Calculated properties

Crystal	System	Functional	Remark	Result
bare (110) face of tungsten	dimethylbis(methylcyclopentadienyl)hafnium adsorbed on a full inhibitor layer of bis(dimethylamino)dimethylsilane (bound by SiMe2(NMe2)2 → SiC4H12N* + C2H6N*; 1.3 per nm²), less one molecule per cell,, supercell area 1.48 nm², p_gas = 10 Pa	transition-state theory on rev-vdW-DF2//r²SCAN+rVV10	not checked against measurements; the inhibitors move aside, over an unknown barrier; with estimated vibrations	lg θeq for molecular adsorption at 250 °C, with no reactions considered 0.0
amorphous SiO2 with 4.1 OH per 100 Å² of surface	HfCl4 adsorbed on a full inhibitor layer of (dimethylamino)dimethyl(3,3,3-trifluoropropyl)silane (bound by SiMe2(C2H4CF3)(NMe2) + H* → SiC5H10F3* + C2H7N; 2.1 per nm²), supercell area 1.45 nm², p_gas = 10 Pa	transition-state theory on HSE06-D3(BJ)//r²SCAN+rVV10	not checked against measurements; one patch of a glass that a learned potential made; the slab has a lower form; with estimated vibrations	lg θeq for molecular adsorption at 250 °C, with no reactions considered -7.2
pristine (100) surface of TiN	bis(1-dimethylamino-2-propoxo)copper adsorbed, supercell area 1.78 nm², p_gas = 10 Pa	transition-state theory on optB88-vdW//r²SCAN+rVV10	not checked against measurements; the adsorbed molecule has a nearly broken bond	lg θeq for molecular adsorption at 250 °C, with no reactions considered 0.0
amorphous MoO3 with 4.1 OH per nm² (a model of molybdenum's native oxide)	bis(ethylcyclopentadienyl)ruthenium adsorbed on a full inhibitor layer of butanethiol (bound by BuSH + OH* → C4H9S* + H2O; 4.1 per nm²), less one molecule per cell,, 1.46 nm² cell, gas at 10 Pa	transition-state theory on rev-vdW-DF2//r²SCAN+rVV10	not checked against measurements; one patch of a glass that a learned potential made; with estimated vibrations	lg θeq for molecular adsorption at 250 °C, with no reactions considered -6.6
bare a-HfO2	HfCl4 adsorbed on a full inhibitor layer of aniline (bound by aniline → C6H6N* + H*; 1.7 per nm²), less one molecule per cell,, supercell area 1.19 nm², p_gas = 10 Pa	transition-state theory on optB88-vdW//r²SCAN+rVV10	not checked against measurements; one patch of a glass that a learned potential made; the reference layer relaxed to a lower form; with estimated vibrations	lg θeq for molecular adsorption at 250 °C, with no reactions considered 0.0
bare Mo(110)	bis(cyclopentadienyl)cobalt adsorbed, 1.12 nm² cell, gas at 10 Pa	transition-state theory on optB88-vdW//r²SCAN+rVV10	not checked against measurements; crowded by its periodic images; the adsorbed molecule has a nearly broken bond	lg θeq for molecular adsorption at 250 °C, with no reactions considered 0.0
amorphous Al2O3 with 7.2 F per nm²	MoCl5 adsorbed, 1.11 nm² cell, gas at 10 Pa	transition-state theory on r²SCAN+rVV10	not checked against measurements; includes a rearrangement of the surface; one patch of a glass that a learned potential made; the adsorbed molecule has a nearly broken bond; the slab has a lower form	lg θeq for molecular adsorption at 250 °C, with no reactions considered -0.1
bare (111) face of copper	tricarbonyl(trimethylenemethane)ruthenium adsorbed on a full inhibitor layer of isopropanol (bound by iPrOH → C3H7O* + ½ H2; 3.4 per nm²), less one molecule per cell,, supercell area 1.48 nm², p_gas = 10 Pa	transition-state theory on r²SCAN+rVV10	not checked against measurements; it binds more strongly between the inhibitors; rates may be too high at low temperature; the inhibitors move aside, over an unknown barrier; with estimated vibrations	lg θeq for molecular adsorption at 250 °C, with no reactions considered -10.3
bare cubic-phase TaN(100) with a distortion	tetrakis(dimethylamido)hafnium adsorbed on a full inhibitor layer of ethanol (bound by EtOH → C2H5O* + ½ H2; 7.8 per nm²), supercell area 1.54 nm², p_gas = 10 Pa	transition-state theory on rev-vdW-DF2//r²SCAN+rVV10	not checked against measurements; its electronic state is in doubt; the ideal slab's distortion is peculiar to this cell; with estimated vibrations	lg θeq for molecular adsorption at 250 °C, with no reactions considered -11.3
bare (0001) face of ruthenium	HfCl4 adsorbed on a full inhibitor layer of (dimethylamino)dimethyl(octyl)silane (bound by SiMe2(nOct)(NMe2) → SiC12H28N* + ½ H2; 1.9 per nm²), supercell area 1.57 nm², p_gas = 10 Pa	transition-state theory on r²SCAN+rVV10	not checked against measurements; it binds more strongly between the inhibitors; the inhibitors move aside, over an unknown barrier; with estimated vibrations	lg θeq for molecular adsorption at 250 °C, with no reactions considered -7.8
(0001) facet of wurtzite-type ZnO bearing 5.6 bridging hydroxyl (OH) groups per square nanometer	MoCl5 adsorbed on a full inhibitor layer of aniline (bound by aniline + OH* → C6H6N* + H2O; 4.9 per nm²), supercell area 1.44 nm², p_gas = 10 Pa	transition-state theory on r²SCAN+rVV10	not checked against measurements; the adsorbed precursor is ionized, so this holds only at about one per cell; the polar slab has an unscreened field; with estimated vibrations	lg θeq for molecular adsorption at 400 °C, with no reactions considered -6.2
bare (111) face of rhodium	tricarbonyl(trimethylenemethane)ruthenium adsorbed on a full inhibitor layer of aniline (bound by aniline → C6H6N* + ½ H2; 3.0 per nm²), less one molecule per cell,, supercell area 0.99 nm², p_gas = 10 Pa	transition-state theory on r²SCAN+rVV10	not checked against measurements; r2SCAN+rVV10's magnetism here may be an artefact; with estimated vibrations	lg θeq for molecular adsorption at 250 °C, with no reactions considered -6.4
β-Si3N4(0001) with 6.0 Si-H and 6.0 NH per nm²	tricarbonyl(trimethylenemethane)ruthenium adsorbed, 1.50 nm² cell, gas at 10 Pa	transition-state theory on r²SCAN+rVV10	not checked against measurements	lg θeq for molecular adsorption at 250 °C, with no reactions considered -8.7
GaN(0001) slab in which three of every four top gallium atoms carry OH and the fourth carries H2O	MoCl5 adsorbed, supercell area 1.05 nm², p_gas = 10 Pa	transition-state theory on r²SCAN+rVV10	not checked against measurements; a lower, reacted state exists; includes a surface proton's move; the polar slab has an unscreened field; the slab has a lower form	lg θeq for molecular adsorption at 250 °C, with no reactions considered 0.0
bare WC(0001), ending in W	tricarbonyl(trimethylenemethane)ruthenium adsorbed on a full inhibitor layer of (dimethylamino)trimethylsilane (bound by SiMe3(NMe2) → SiC4H12N* + CH3*; 1.1 per nm²), 0.88 nm² cell, gas at 10 Pa	transition-state theory on r²SCAN+rVV10	not checked against measurements; with estimated vibrations	lg θeq for molecular adsorption at 250 °C, with no reactions considered 0.0
Si(100)-2×1 fully covered by H–Si–Si–OH dimers with the same orientation along the row	methoxo(methyl)bis(methylcyclopentadienyl)hafnium adsorbed, supercell area 1.18 nm², p_gas = 10 Pa	transition-state theory on optB88-vdW//r²SCAN+rVV10	not checked against measurements	lg θeq for molecular adsorption at 250 °C, with no reactions considered -5.3